Computed values

With r2SCAN, we obtain for LiAl$_{3}$GeSb$_{2}$ (Imm2) (temperature: 300, carriers: holes, doping: 19) a second-best-axis μ$_{p}$ at room temperature computed with AMSET of 404 cm2/V·s, a polar optical phonon (POP) fraction of intrinsic hole scattering at room temperature of 86 %, a polar optical phonon scattering rate of holes in the pure crystal at room temperature of 9.5 per ps, an AMSET-calculated mobility at room temperature for a hole concentration of 10¹⁹ cm⁻³ of 216 cm2/V·s, an AMSET electrical conductivity at room temperature for a hole concentration of 10¹⁹ cm⁻³ of 346 S/cm and a maximum p-type power factor along the best axis at room temperature from AMSET of 24.6 μW/(cm K²).
With r2SCAN, we obtain for tin(II) sulfide (P2$_{1}$3) (temperature: 300, carriers: holes, doping: 19) a second-best-axis μ$_{p}$ at room temperature computed with AMSET of 16 cm2/V·s, a polar optical phonon (POP) fraction of intrinsic hole scattering at room temperature of 84 %, a polar optical phonon scattering rate of holes in the pure crystal at room temperature of 62.0 per ps, an AMSET-calculated mobility at room temperature for a hole concentration of 10¹⁹ cm⁻³ of 13 cm2/V·s, an AMSET electrical conductivity at room temperature for a hole concentration of 10¹⁹ cm⁻³ of 20 S/cm and a maximum p-type power factor along the best axis at room temperature from AMSET of 17.1 μW/(cm K²).
Calculations on CdSb2 (I4122) (temperature: 300, carriers: holes, doping: 19) with r2SCAN yield a second-best-axis μ$_{p}$ at room temperature computed with AMSET of 157 cm2/V·s, a polar optical phonon (POP) fraction of intrinsic hole scattering at room temperature of 98 %, a polar optical phonon scattering rate of holes in the pure crystal at room temperature of 27.8 per ps, an AMSET-calculated mobility at room temperature for a hole concentration of 10¹⁹ cm⁻³ of 142 cm2/V·s, an AMSET electrical conductivity at room temperature for a hole concentration of 10¹⁹ cm⁻³ of 228 S/cm and a maximum p-type power factor along the best axis at room temperature from AMSET of 51.3 μW/(cm K²).
With r2SCAN, we obtain for pseudobrookite-type magnesium dititanate (temperature: 300, carriers: holes, doping: 19) a second-best-axis μ$_{p}$ at room temperature computed with AMSET of 11 cm2/V·s, a polar optical phonon (POP) fraction of intrinsic hole scattering at room temperature of 90 %, a polar optical phonon scattering rate of holes in the pure crystal at room temperature of 37.0 per ps, an AMSET-calculated mobility at room temperature for a hole concentration of 10¹⁹ cm⁻³ of 17 cm2/V·s, an AMSET electrical conductivity at room temperature for a hole concentration of 10¹⁹ cm⁻³ of 28 S/cm and a maximum p-type power factor along the best axis at room temperature from AMSET of 80.7 μW/(cm K²).
With r2SCAN, we obtain for Al$_{2}$GeO$_{5}$ (Cmcm) (temperature: 300, carriers: holes, doping: 19) a second-best-axis μ$_{p}$ at room temperature computed with AMSET of 8 cm2/V·s, a polar optical phonon (POP) fraction of intrinsic hole scattering at room temperature of 98 %, a polar optical phonon scattering rate of holes in the pure crystal at room temperature of 66.4 per ps, an AMSET-calculated mobility at room temperature for a hole concentration of 10¹⁹ cm⁻³ of 7 cm2/V·s, an AMSET electrical conductivity at room temperature for a hole concentration of 10¹⁹ cm⁻³ of 12 S/cm and a maximum p-type power factor along the best axis at room temperature from AMSET of 24.0 μW/(cm K²).